Calculations on the solute element Cu at the (0001)-oriented free surface of hexagonal Ru (P6₃/mmc) (unreconstructed vicinal (01-19), alternating A/B steps, avg. terrace width 10.5 Å, Cu site: step-attached adatom at close-packed A step (square microfacet), step coverage: 1 Cu/8.1 Å) with PBEsol (remark: converged only to about 0.04 eV) yield a change in the work function from the clean surface's of -0.03 eV.

With PBEsol, we obtain for the solute element Al at the (100)-oriented free surface of cubic Cu (Fm-3m) (surface: vicinal (9 -1 1), unreconstructed, step direction: [011], terrace width: 11.4 Å, coverage: 1 Al per 7.6 Å of step, site: step-attached adatom) (remark: converged only to about 0.04 eV) a change in the work function from the clean surface's of -0.13 eV.